{"formula": "bulk LaF3", "sg": "P-3c1", "case": "etch reaction LaF3(s) + 3 Htfac(g) → La(tfac)3(g) + 3 HF(g) (tfac = trifluoroacetylacetonate)", "xc": "RPBE//r2SCAN+rVV10", "remark": "only r2SCAN+rVV10 has a lab check's verdict", "overall ΔE per removed atom [eV]": 2.18}
{"formula": "gaseous Pd(OH)(Me-amd)⁺", "case": "doublet, cation of: (N,N'-dimethylacetamidinato)(hydroxo)palladium", "xc": "ωB97M-V//ωB97X-D3(BJ)", "electronic energy of the quartet relative to the doublet [eV]": 0.52}
{"formula": "AlAs(110), otherwise clean", "case": "reaction SH* → S* + H* (decomposition of an adsorbed fragment; the group's H moves to a surface As atom that is three or more bonds from its site, and its S atom bonds to a surface Al atom that is two bonds from its site) at two bonded surface atoms (Al-SH and As-H), 1.36 nm² cell", "xc": "HSE06-D3(BJ)//r2SCAN+rVV10", "remark": "not checked against measurements", "reaction energy (to the product, at the best site found) [eV]": 0.55}
{"formula": "Ta", "sg": "Im-3m", "case": "migration of the S interstitial, at the highest saddle for diffusion in three dimensions, S next to 8 Ta", "xc": "r2SCAN meta-GGA", "energy ħω of the lower of the two S modes transverse to the diffusion path (frozen lattice) [meV]": 57, "higher vibrational energy ħω of S perpendicular to the migration path (host atoms fixed) [meV]": 57}
{"formula": "4H-SiC", "sg": "P63mc", "case": "Be on C's site, 4H polytype, charge -1, spin 1/2, on the quasi-cubic site of C, about Cs symmetry, nucleus: Si with 3 C at 1.90 to 1.91 Å and 1 Be at 1.97 Å, 1.97 Å from the atom with the most spin, mean of 2 alike", "xc": "PBEsol on HSE06 geometries", "integrated spin magnetization in the atom's Voronoi volume [electrons]": 0.009}
{"formula": "w-AlN", "case": "point defect Re_Al, net spin 0 μB at charge +4 and 1 μB at charge +3", "xc": "DD-r2SCAN", "remark": "an unsure charge correction; such values missed their lab check", "spectral width of the emission at T = 0 K (e⁻ capture, initial q = +4) [eV]": 0.56}
{"formula": "HfZrO4", "sg": "Pc", "case": "Al on Hf's site next to F on O's site, polar orthorhombic phase, Hf and Zr in alternate (001) planes, charge -1, spin 1/2, on the O site with 2 Hf and 1 Zr at a mean 2.11 Å, about C1 symmetry, nucleus: Zr with 7 O at 2.04 to 2.30 Å, 3.55 Å from the atom with the most spin", "xc": "HSE06 hybrid DFT", "remark": "hardly checked against measurements for such a metal; much of the isotropic part may be the PAW potential's error; the isotropic part is numerically unsure by about 3 MHz; the orbital term is left out, and may be large; the isotropic part lacks core polarization", "⁹¹Zr isotropic hyperfine coupling constant [MHz]": -9.46}
{"formula": "O3≡Ge• dangling bond near the GeO₂/Ge(111) interface", "case": "5.9 Å into the amorphous GeO2 from interface 2", "xc": "HISS", "remark": "one site in one model; its depth differs with its charge; the same calculation in HSE06 missed its lab check", "effective correlation energy U_eff at charge state 0 [eV]": 0.33}
{"formula": "hydrogen interstitial (H_i) in a-In-Sn-Zn-O with In:Sn:Zn = 4:1:1", "xc": "HSE06 (relaxed in HSE06) + transition-state theory with r2SCAN prefactors", "remark": "a learned potential made the glass; the activation energy is too high, to judge by measurements on In-Ga-Zn oxides", "σEa of the defect diffusion coefficient over samples, charge +1, 100 to 400 °C [eV]": 0.10}
{"formula": "amorphous oxide with a metal composition of In:Ga:Zn = 5:1:6", "case": "O atom (neighbours Ga at 1.82 Å (which has 4 O), In at 2.07 Å (5 O), In at 2.13 Å (5 O); 3.49 Å from the defect) at an O vacancy holding one H (charge +1; as H on metal; the missing O was bonded to 2 In and 2 Zn; nearest metals Zn at 1.7 Å, In at 2.0 Å, In at 2.6 Å, Zn at 2.8 Å and Zn at 3.0 Å)", "xc": "HSE06 on r2SCAN geometries", "remark": "such values missed their lab check; a learned potential made the glass", "C_Q (e²qQ/h) of ¹⁷O [MHz]": 3.83, "asymmetry ηQ of the quadrupole coupling tensor": 0.70}
{"formula": "rocksalt MgO", "case": "point defect Nb_Mg, charge 0, spin 3/2, about Oh symmetry, nucleus: O with 5 Mg at 2.02 to 2.12 Å and 1 Nb at 2.21 Å, 2.21 Å from the atom with the most spin, mean of 6 alike", "xc": "r2SCAN on HSE06 geometries", "remark": "in a test radical the isotropic part was over 25% off the all-electron value", "¹⁷O isotropic hyperfine coupling constant [MHz]": -3.43, "¹⁷O anisotropic HFCC A_aniso (A∥ = A_iso + 2A_aniso) [MHz]": 1.95}
{"formula": "bare (110) surface of In₀.₅Ga₀.₅As", "case": "etch step *Ga + *AsH2 + HF(g) → *Ga-F + AsH3(g) (HF turning AsH2 into AsH3, with its F going to Ga; once the site has reacted with 2 HF), 1.46 nm² cell", "xc": "r2SCAN+rVV10", "remark": "the alloy is an ordered stand-in; the saddle covers only a later part of the step", "Ga-F distance at the transition state (a bond that the reaction forms) [Å]": 1.93, "As-H distance at the transition state (a bond that the reaction forms) [Å]": 1.74, "scissile F–H bond length in the transition structure [angstrom]": 1.17, "scissile As–In bond length in the transition structure [angstrom]": 2.65, "scissile As–Ga bond length in the transition structure [angstrom]": 4.20, "transition-state imaginary frequency ν‡ (lower limit) [cm⁻¹]": 200}
{"formula": "gas-phase addition of HI to OsO₄ to form OsO₃(OH)I", "xc": "transition-state theory with Eckart tunneling on PW6B95-D3(BJ)//ωB97X-D3(BJ)", "remark": "not checked against measurements; may be far slower at low pressure", "log₁₀ of the rate coefficient in cm³ molecule⁻¹ s⁻¹ at 100 °C in the high-pressure limit": -23.7, "log₁₀ of the rate coefficient in cm³ molecule⁻¹ s⁻¹ at 200 °C in the high-pressure limit": -21.4, "log₁₀ of the rate coefficient in cm³ molecule⁻¹ s⁻¹ at 300 °C in the high-pressure limit": -19.8, "log₁₀ of the rate coefficient in cm³ molecule⁻¹ s⁻¹ at 400 °C in the high-pressure limit": -18.6}
{"formula": "clean (110) surface of molybdenum", "case": "Cl atom (bonded to 3 Mo of the surface; one of 3 alike) of reacted NbCl5 (split into Cl2Nb (on Mo) and 3 × Cl (on Mo)), coverage 0.89 per nm²", "xc": "PBEsol ΔSCF on r2SCAN+rVV10 geometries", "remark": "its lab check passed, but had no case like this; other products may be lower", "Cl 2p3/2 binding energy (referenced to the Fermi level, calibrated to one measured line) [eV]": 199.46}
{"formula": "amorphous GaZnO_x (Ga/Zn = 1/2)", "case": "metal with a share of the trapped electrons at an O vacancy (charge 0)", "xc": "LAK on r2SCAN geometries", "remark": "such values missed their lab check; a learned potential made the glass; some sites include a lasting rearrangement of the glass", "mean absolute ⁶⁷Zn quadrupolar coupling constant C_Q over 24 sites where that atom is Zn [MHz]": 25.2, "⁶⁷Zn C_Q magnitude (min of 24 Zn sites) [MHz]": 9.0, "24-site maximum of the magnitude of C_Q = eQV_zz/h for Zn-67 where the atom in question is Zn [MHz]": 49.3, "⁶⁷Zn NQCC (C_Q) magnitude scatter (1σ, N = 24 Zn sites) [MHz]": 11.7, "site-averaged ⁶⁷Zn quadrupolar coupling magnitude abs(C_Q) over 4 sites bonded to 2 O [MHz]": 44.8, "site-averaged ⁶⁷Zn quadrupolar coupling magnitude abs(C_Q) over 19 sites bonded to 3 O [MHz]": 20.9}
{"formula": "shorted FeCAP made of (001)-oriented Pca21 Hf₀.₅Zr₀.₅O₂ and W(110) electrodes", "case": "8 cation planes thick, ordered alloy, bcc W strained to fit the film, abrupt single-domain model, polarization counted from cubic fluorite, with Pt in place of the metal of the electrode's first plane at its top interface, at the top electrode", "xc": "TASK on r2SCAN+rVV10 geometries", "remark": "the same calculation in r2SCAN+rVV10 missed its lab check; an electrode reconstructed; includes any change in the interface's bonding", "change in electron barrier height on polarisation reversal (pointing away from the electrode minus towards it) [eV]": -0.96}
{"formula": "amorphous In-Ga oxide (In:Ga = 2:1)", "case": "In atom (bonded to 6 O; 3.97 Å from the defect) at interstitial H (charge -1; as H on metal; nearest metals In at 1.8 Å, In at 1.9 Å, In at 2.9 Å, In at 3.0 Å and Ga at 3.7 Å)", "xc": "LAK on r2SCAN geometries", "remark": "such values missed their lab check, which had only other elements; a learned potential made the glass; usually not the lowest form at this charge", "nuclear quadrupole interaction constant C_Q(¹¹⁵In) [MHz]": 245}
{"formula": "zinc-blende InSb", "sg": "F-43m", "case": "interstitial Ru, in the growth that favours it most, with chemical potentials relative to the elements of -0.41 eV for Ru", "xc": "r2SCAN+rVV10 with HSE06 band edges", "remark": "an unsure finite-size correction; a lower state may be missing; the guest may have taken a host atom's site; not checked against measurements", "formation energy at the VBM for charge state +2 [eV]": 2.57}
{"formula": "rutile-structured SnO₂ (110) surface without adsorbates", "case": "etch step SOCl2(g) → Cl (on 1 Sn) + SOCl (on 1 O and 1 Sn) (SOCl2 breaking its S-Cl bond), 1.29 nm² cell", "xc": "r2SCAN+rVV10", "remark": "not checked against measurements; no saddle was found; sensitive to the slab's thickness", "barrier height above the first point on the reaction path [eV]": 0.00}
{"formula": "amorphous In-Ga-Zn oxide (In:Ga:Zn = 2:3:1)", "case": "O atom (neighbours Ga at 1.86 Å (which has 5 O), Ga at 1.87 Å (4 O), Ga at 1.93 Å (5 O)), defect-free, quenched sample 4, 1 eV broadening, energy scale calibrated to ZnO's measured peak", "xc": "LAK with a full core hole on r2SCAN geometries", "remark": "not checked against measurements; a learned potential made the glass", "oxygen K-edge photoabsorption cross section at peak 1 of 2 [Mb]": 1.45, "cross section at the 2nd of 2 maxima in the O K-edge NEXAFS [Mb]": 0.39}
{"formula": "hydroxylated m-HfO₂(-111), OH_t = 2.3 nm⁻² and OH_br = 2.3 nm⁻² (t = terminal, br = bridging)", "case": "reaction O-H* + O-Ti(OiPr)3* → (O)2Ti(OiPr)2* + iPrOH (later ligand exchange; following O-H* + Ti(OiPr)4 → O-Ti(OiPr)3* + iPrOH; the grafted Ti is bonded to two O of the surface), 1.31 nm² cell", "xc": "transition-state theory on ωB97M-V//r2SCAN+rVV10", "remark": "r2SCAN+rVV10 missed its lab check on barriers; a higher saddle may lie on the way; a lower path may exist; the products lie above the transition state", "log10 of the rate constant in s⁻¹ at 100 °C": -7.5, "log10 of the rate constant in s⁻¹ at 200 °C": -3.3, "log10 of the rate constant in s⁻¹ at 300 °C": -0.5, "log10 of the rate constant in s⁻¹ at 400 °C": 1.4}
{"formula": "theta-Al₂O₃", "case": "Hᵢ–N_O, charge +1, spin 1/2, on the O site with 3 Al at a mean 1.79 Å, about C1 symmetry, nucleus: N with 3 Al at 1.82 to 1.91 Å, part of the defect and with the most spin", "xc": "r2SCAN on HSE06 geometries", "remark": "this charge is never the stable one", "CQ(¹⁴N) [MHz]": 5.46, "integrated spin magnetization in the atom's Voronoi volume [electrons]": 0.838}
{"formula": "α-quartz SiO2(0001) with 9.7 geminal silanols per nm², then modified (added HF: 1.4 per nm²)", "case": "recoil ejection of H2O from the surface, kick along the outward normal to the group H2O as a whole, which has no covalent bonds to the surface and whose H is outermost, 1.44 nm² cell at 0 K, one trajectory after a recoil of 0.7655 eV", "xc": "r2SCAN molecular dynamics", "remark": "may be off, as the trajectory didn't conserve energy well", "magnetic moment summed over the atomic spheres of the H₂O at 19.3 fs [μ_B]": 0.00, "magnetic moment summed over the atomic spheres of the H₂O at 38.8 fs [μ_B]": 0.00, "magnetic moment summed over the atomic spheres of the H₂O at 62.8 fs [μ_B]": 0.00, "magnetic moment summed over the atomic spheres of the H₂O at 91.3 fs [μ_B]": 0.00}
{"formula": "elementary step Al(N(CH₃)₂)(C5H4Et)* -> Al(N(CH₃)₂)* + C5H4Et* over Al/Ni-terminated NiAl(110)", "xc": "optB88-vdW//rev-vdW-DF2", "remark": "the same calculation in rev-vdW-DF2 missed its lab check; no saddle was found on the path", "energy barrier of the proposed pathway from the adsorbed reactant [eV]": 1.06}
{"formula": "an O vacancy with added H near the interface of amorphous HfO2 on amorphous SiO2", "case": "1.5 Å into the amorphous SiO2 from interface 1", "xc": "HSE06 hybrid DFT", "remark": "one site in one model; the defect moves or rebonds away from this site", "total spin magnetic moment (q = -1) [μ_B]": 0.00, "shortest bond distance from the H atom, to a neighbouring Si, charge state -1 [angstrom]": 1.473, "IAO partial charge on H (charge state -1) [e]": -0.13}
{"formula": "decomposition of the RhO adsorbate to Rh and O adatoms on rhodium (100)", "xc": "optB88-vdW//rev-vdW-DF2", "remark": "the same calculation in rev-vdW-DF2 missed its lab check", "barrier height from the adsorbed reactant to the transition state [eV]": 0.24}
{"formula": "BN", "sg": "F-43m", "case": "recoiling N atom, bonded to 4 B, 184-atom cell at 0 K, kicked along [1 0.08 0.09], 55° from pointing at a bonded neighbour, on a line that passes 0.5 Å from the N atom 3.6 Å ahead", "xc": "r2SCAN molecular dynamics", "highest kinetic energy reached by any atom except the primary knock-on atom after a recoil of 11.9 eV [eV]": 1.0, "highest kinetic energy reached by any atom except the primary knock-on atom after a recoil of 17.2 eV [eV]": 1.1, "highest kinetic energy reached by any atom except the primary knock-on atom after a recoil of 20.6 eV [eV]": 2.7, "highest kinetic energy reached by any atom except the primary knock-on atom after a recoil of 24.8 eV [eV]": 1.8, "highest kinetic energy reached by any atom except the primary knock-on atom after a recoil of 27.1 eV [eV]": 1.7, "highest kinetic energy reached by any atom except the primary knock-on atom after a recoil of 29.7 eV [eV]": 1.5}
{"formula": "polar orthorhombic (Pca21) Hf0.5Zr0.5O2 with Sr on 6.25% of the cation sites and W on 6.25% of the cation sites", "case": "stress-free, one quasi-random Hf14Zr14Sr2W2O64 cell, uniform polarization reversal with oxygen crossing the cation planes, through Pbcm", "xc": "DFT (PBEsol)", "remark": "not checked against measurements", "activation barrier for ferroelectric switching [meV per formula unit]": 129.1, "energy of the polarization-reversed state with respect to the starting state, for a fixed dopant arrangement [meV per formula unit]": 1.3, "c-axis spontaneous polarization, half the polarization change on switching [μC/cm2]": 68.1}
{"formula": "low-density a-InGaZnO₄ (ρ = 4.75 g/cm³)", "case": "H atom (neighbours In at 1.76 Å (which has 4 O), Zn at 1.93 Å (3 O); nearest O at 2.67 and 2.92 Å) at an O vacancy holding one H (charge 0; as H on metal; the missing O was bonded to 1 In, 1 Ga and 1 Zn; nearest metals In at 2.1 Å, Zn at 2.1 Å, Ga at 3.0 Å, Ga at 3.5 Å and Zn at 3.7 Å)", "xc": "HSE06 on r2SCAN geometries", "remark": "a learned potential made the glass; this form is never the stable one in HSE06", "s-orbital spin population in the atom's PAW sphere [electrons]": 0.001}
{"formula": "Al₂Pt", "sg": "Fm-3m", "case": "point defect Y_Al, rich limits set by the pure elements or spontaneous vacancies, ignoring other compounds", "xc": "RPBE on r2SCAN geometries", "remark": "not checked against measurements; may not be converged with the cell's size", "defect formation energy of dissolved Y, Pt-rich chemical potentials, bulk Y reference [eV]": -0.83, "defect formation energy of dissolved Y, Al-rich chemical potentials, bulk Y reference [eV]": 0.49}
{"formula": "bare TiN(100) surface", "case": "surface N atom (bonded to 5 Ti, and to C of the adsorbate; level with the adsorbate-free surface's top heavy atom) beside intact adsorbed COS, coverage 0.86 per nm²", "xc": "r2SCAN ΔSCF on r2SCAN+rVV10 geometries", "remark": "its lab check passed, but had no case like this", "N 1s binding energy (referenced to the Fermi level, calibrated to one measured line) [eV]": 397.95, "EB(N 1s) − EB(substrate N 1s) [eV]": 0.73, "N 1s CLS in the initial-state approximation, relative to the substrate peak [eV]": 0.31, "N 1s final-state shift vs. the substrate line [eV]": 0.42}
{"formula": "zircon (ZrSiO₄)", "case": "Y_Zr–Al_Si, charge -1, spin 1/2, about Cs symmetry, nucleus: O with 1 Si at 1.63 Å and 2 Zr at 2.13 to 2.31 Å, 2.74 Å from the atom with the most spin, mean of 2 alike", "xc": "HSE06 hybrid DFT", "¹⁷O isotropic hyperfine coupling constant [MHz]": -6.58, "¹⁷O anisotropic HFCC A_aniso (A∥ = A_iso + 2A_aniso) [MHz]": -6.08, "¹⁷O NQCC [MHz]": 2.90, "asymmetry of the EFG tensor": 0.87, "integrated spin magnetization in the atom's Voronoi volume [electrons]": 0.032, "s-orbital spin population in the atom's PAW sphere [electrons]": 0.001}